Formula, Space group, System, Method, Result
GeSi₃, #115, -3% biaxial strain parallel to (001), Tersoff (force field), wavenumber of the lowest-lying optical phonon at the Brillouin zone centre (negative if imaginary) 211.7 cm^-1
ZrTaNb₂N₄, #10, at 2.5 GPa, LAK, V/N 11.3 Å³/atom